When a LaAuInGa2(100) slab (space group Imm2) (6.5 Å film) is calculated with DFT-r2SCAN, the mean nearest-neighbour distance is 2.782 Å, the geometric slab thickness excluding atomic radii is 4.931 Å and the shortest interatomic contact is 2.514 Å.
When a Ba2CaSeO6(110) slab (space group Fm-3m) (5.8 Å film) is calculated with DFT-HSE06, the mean nearest-neighbour distance is 2.004 Å, the geometric slab thickness excluding atomic radii is 4.902 Å and the shortest interatomic contact is 1.710 Å.
We ran DFT-r2SCAN on a Pd7Al3(110) slab (space group C2/m) (3.9 Å film) and found that its mean nearest-neighbour distance is 2.487 Å, its geometric slab thickness excluding atomic radii is 2.860 Å and its shortest interatomic contact is 2.405 Å.
When a Rh4Ni(001) slab (space group I4/mmm) (18.2 Å film) is calculated with DFT-r2SCAN, the mean nearest-neighbour distance is 2.596 Å, the geometric slab thickness excluding atomic radii is 16.22 Å and the shortest interatomic contact is 2.558 Å.
We ran DFT-PBEsol on a Ti2VPd8(100) slab (space group C2/m) (13.1 Å film) and found that its mean nearest-neighbour distance is 2.590 Å, its geometric slab thickness excluding atomic radii is 11.78 Å and its shortest interatomic contact is 2.465 Å.
We ran DFT-PBEsol on a Co5Si(110) slab (space group P4/mmm) (9.1 Å film) and found that its mean nearest-neighbour distance is 2.318 Å, its geometric slab thickness excluding atomic radii is 7.825 Å and its shortest interatomic contact is 2.236 Å.
When a (100) film of Ca2CuFeO3S (about 8 Å thick, with Al for the outermost Fe) is calculated with DFT-PBEsol, the mean nearest-neighbour distance is 2.054 Å, the geometric thickness (center to center of the outermost atoms) is 6.229 Å and the distance from a substituted site to the nearest host atom in the film is 1.748 Å.
We ran DFT-HSE06 on a CuGeNO(010) slab (space group Pmc2_1) (20.2 Å film) and found that its mean nearest-neighbour distance is 1.818 Å, its geometric slab thickness excluding atomic radii is 17.07 Å and its shortest interatomic contact is 1.748 Å.
We ran DFT-HSE06 on a NbVO5(010) slab (space group P2_1/m) (9.2 Å film) and found that its mean nearest-neighbour distance is 1.737 Å, its geometric slab thickness excluding atomic radii is 8.381 Å and its shortest interatomic contact is 1.554 Å.
We ran DFT-r2SCAN on a W2Mo(001) slab (space group Cmcm) (11.1 Å film) and found that its mean nearest-neighbour distance is 2.682 Å, its geometric slab thickness excluding atomic radii is 8.804 Å and its shortest interatomic contact is 2.661 Å.
We ran DFT-r2SCAN on a Nb3MoRu(110) slab (space group Cmcm) (8.7 Å film) and found that its mean nearest-neighbour distance is 2.617 Å, its geometric slab thickness excluding atomic radii is 7.908 Å and its shortest interatomic contact is 2.538 Å.
When the (10-11) surface of SrMg2F6 (space group P-31m) (13.6 Å film) is calculated with DFT-PBEsol, the mean nearest-neighbour distance is 2.012 Å, the geometric slab thickness excluding atomic radii is 12.47 Å and the shortest interatomic contact is 1.906 Å.